Calculations on 3C-SiC (F-43m) with GGA-PBE yield a calculated largest energy gap near the Fermi level of 1.338 eV and a calculated energy gap between occupied and unoccupied states of 1.338 eV. Experiment gives it a band gap of 2.2 eV (β (cubic, diamond-type)).
Calculations on antimony on the tin site (9-fold site) in tetragonal Na-Sn compound NaSn₅ (#113) (1 in 20) with MACE-MPA-0 (machine-learned potential) yield an energy of substitution of -0.05 eV.
Calculations on a (101̄0) slab of rhombohedral Ni₃C (3.9 Å film) with r²SCAN yield a D(E) averaged from about 0.2 eV below to about 0.2 eV above E_F of 1.007 states/eV per atom.
Calculations on a (010) slab of monoclinic Ga₂GeSiO₇ (#8) (12.2 Å film) with r2SCAN+D3(BJ) yield an IP of 7.60 eV.
Calculations on a neutral boron vacancy (3-fold site) in hexagonal Ru₂B₃ (ruthenium boride) (#194) (40-atom cell) with GGA-PBE yield an average outward relaxation of the first-neighbor shell around the defect of -0.073 angstrom and a largest atomic shift in the host crystal of 0.074 angstrom.
Calculations on the (100) surface of Pb2Si3C5 (C2) (7.5 Å film) with HSE06@PBE yield a calculated direct band gap of 0.883 eV.
Calculations on In substituting for Sn in alpha-SnS (Pnma) (6.25% In) with DFT-LDA (remark: doubtful) yield a total magnetic moment per cell of 0.009 μB and a maximum local spin moment of 0.001 μB.
Calculations on tetragonal HfTiO₄ (hafnium titanium oxide) (#88) with GGA-PBEsol yield a density of 7.705 g/cc, a mean nearest-neighbour (NN) spacing of 1.893 angstrom, a unit cell dimension a of 4.924 angstrom and a mean Ti–neighbor distance (4 nearest neighbors) of 1.847 angstrom. Measurements on HfTiO4 (Pbcn) find a density of 7.21 g/cm³.
Calculations on a (010) slab of nisbite (NiSb₂) (9.6 Å film) with GGA-PBE yield a D(E) averaged from about 0.2 eV below to about 0.2 eV above E_F of 0.553 states/eV per atom.
With GGA-PBE, we obtain for S substituting for Cl in RbVCl3 (P63/mmc) (8.33% S) a unit cell dimension a of 7.174 angstrom, a unit cell dimension c of 6.069 angstrom, an average distance from the dopant site to its 2 nearest neighbors of 2.356 angstrom and an atomic volume change ΔΩ/Ω_0 of -1.402 %.
With SevenNet-0 (machine-learned potential), we obtain for GeBiSbTe4 (P2/m) (remark: doubtful: it includes the strain energy of another functional's geometry) a formation enthalpy of -0.19 eV atom⁻¹.
With r2SCAN+D3(BJ), we obtain for a sheet of rhombohedral Bi2Se3 (R-3m) (2 layers) an electron affinity χ of 5.03 eV.
With GGA-PBE, we obtain for a (112̄0) slab of rhombohedral Al₂PAs (#160) (9.9 Å film) a surface energy per unit area of 0.78 J/m².
Calculations on a neutral S-on-Sb antisite (site 2 of 2) in a sheet of GeSb2S4 (28-atom cell) with rev-vdW-DF2 yield a geometric thickness (center to center of the outermost atoms) of 10.36 angstrom, an average outward relaxation of the first-neighbor shell around the defect of 0.104 angstrom and a largest atomic shift in the host crystal of 1.129 angstrom.
Calculations on a (112̄0) slab of trigonal Ti-Ni-Al compound TiNi₃Al₂ (#164) (8.2 Å film) with GGA-PBEsol yield a surface energy per unit area of 1.95 J/m².
Calculations on the (010) surface of FeCoNi (Imm2) (5.2 Å film) with DFT-LDA yield a mean nearest-neighbour (NN) spacing of 2.395 angstrom, a slab thickness between the outermost nuclei of 3.470 angstrom and a shortest interatomic distance d_min of 2.392 angstrom.
Calculations on a (100) slab of monoclinic GeSi₂ (#12) (11.7 Å film, hydrogen-capped) with GGA-PBEsol yield an IP of 4.53 eV.
With WC, we obtain for a (111) slab of fluorite CdF₂ (#225) (12.5 Å film) an IP of 8.19 eV. In experiments on CdF2 (Fm-3m), the ionisation energy is 11.7 eV (photoemission threshold, UPS).
Calculations on monoclinic Al₅P₃Sb₂ (#8) with GGA-PBEsol yield an average volume per atom of 23.6 Å^3/atom.
With SCAN, we obtain for tetragonal BaSrNb₂O₆ (barium strontium niobium oxide) (#123) (remark: doubtful: it includes the strain energy of another functional's geometry) a formation enthalpy of -3.17 eV atom⁻¹.
Calculations on L10 PdAg with GGA-PBEsol yield an average volume per atom of 15.5 Å^3/atom.
Calculations on a (100) slab of tetragonal FeSr₂O₃Cl (#129) (5.8 Å film) with GGA-PBEsol (remark: not the ground state) yield a magnetic moment of 0.62 μ_B/atom.
With DFT-LDA, we obtain for a (110) film of CsI (cesium iodide) (about 10 Å thick, with Tl for the outermost Cs) a calculated band gap of 1.67 eV.
With GGA-PBE, we obtain for Ga substituting for Si (6-fold site) in SnSi3O8 (Immm) (8.33% Ga) a unit cell dimension a of 5.717 angstrom, a b-axis length of 6.167 angstrom, a unit cell dimension c of 6.364 angstrom, an average distance from the dopant site to its 6 nearest neighbors of 1.976 angstrom and an atomic volume change ΔΩ/Ω_0 of 1.982 %.